{"compound": "Cu19Ge (115)", "space_group": "P4/mmm, no. 123", "method": "DFT (r2SCAN)", "workfunction [eV]": 4.83}
{"compound": "Pd4Ag", "space_group": "R-3m", "system": "(01-18) surface", "method": "DFT (r2SCAN)", "workfunction [eV]": 4.86}
{"compound": "Co2Al3", "space_group": "I4/mmm", "system": "(001) surface", "method": "DFT (r2SCAN)", "workfunction [eV]": 3.43}
{"compound": "CoIr3 (112)", "space_group": "I4/mmm, no. 139", "method": "DFT (r2SCAN)", "workfunction [eV]": 5.26}
{"compound": "Ba2ReN3", "space_group": "Cmce", "system": "(101) surface", "method": "DFT (r2SCAN)", "workfunction [eV]": 1.97}
{"compound": "L12-ordered CoPd3 (111)", "method": "DFT (r2SCAN)", "workfunction [eV]": 4.93}
{"compound": "FeCo2B (101)", "space_group": "Pnma, no. 62", "method": "DFT (r2SCAN)", "workfunction [eV]": 4.34}
{"compound": "La3PbC", "space_group": "Pm-3m", "system": "(211) surface", "method": "r2SCAN+rVV10", "workfunction [eV]": 2.59}
{"compound": "ScPtSi2 (112)", "space_group": "Pnma, no. 62", "method": "DFT (r2SCAN)", "workfunction [eV]": 4.31}
{"compound": "HfCuSiAs (102)", "space_group": "P4/nmm, no. 129", "method": "r2SCAN+rVV10", "workfunction [eV]": 4.28}
{"compound": "CaB2C2 (001)", "space_group": "I4/mcm, no. 140", "method": "DFT (r2SCAN)", "workfunction [eV]": 1.30}
{"compound": "Nd2GaTe", "space_group": "R-3m", "system": "(10-14) surface", "method": "DFT (r2SCAN)", "workfunction [eV]": 3.55}